Within an optimally tuned hybrid (PBE-based, with a spin-orbit correction), schiavinatoite (NbBO<sub>4</sub>) is found to have a calculated lowest direct band gap minus fundamental band gap from the optimally tuned hybrid of 0.03 eV.
Within an optimally tuned hybrid (PBE-based), Al2Si2O5(OH)4 (space group P1) is found to have a calculated lowest direct band gap minus fundamental band gap from the optimally tuned hybrid of 0.09 eV, a tuned percentage of short-range HF exchange of 41.0 % and a spread Ω of the Wannier function used in the optimal tuning of 0.75 Å².
MgSiO3 (space group Pna21) was studied in an optimally tuned hybrid (PBE-based), where its calculated lowest direct band gap minus fundamental band gap from the optimally tuned hybrid equals 0.00 eV, its tuned percentage of short-range HF exchange equals 37.8 % and its spread Ω of the Wannier function used in the optimal tuning equals 0.82 Å².
KN<sub>3</sub> (space group P3<sub>1</sub>21) was studied in an optimally tuned hybrid (PBE-based), where its calculated lowest direct band gap minus fundamental band gap from the optimally tuned hybrid equals 0.09 eV, its tuned percentage of short-range HF exchange equals 43.1 % and its spread Ω of the Wannier function used in the optimal tuning equals 2.37 Å².
Rb<sub>3</sub>KAs<sub>2</sub>O<sub>5</sub> (space group Cm) was studied in an optimally tuned hybrid (PBE-based, with a spin-orbit correction), where its calculated lowest direct band gap minus fundamental band gap from the optimally tuned hybrid equals 0.05 eV.
Within an optimally tuned hybrid (PBE-based, with a spin-orbit correction), K<sub>4</sub>W<sub>2</sub>O<sub>6</sub>S<sub>2</sub>·3H<sub>2</sub>O (space group C2/c) is found to have a calculated lowest direct band gap minus fundamental band gap from the optimally tuned hybrid of 0.02 eV.
tetragonal BiOBr was studied in an optimally tuned hybrid (PBE-based, with a spin-orbit correction), where its calculated lowest direct band gap minus fundamental band gap from the optimally tuned hybrid equals 0.26 eV.
Lu<sub>2</sub>HgF<sub>8</sub> (space group Cm) was studied in an optimally tuned hybrid (PBE-based, with a spin-orbit correction), where its calculated lowest direct band gap minus fundamental band gap from the optimally tuned hybrid equals 0.16 eV.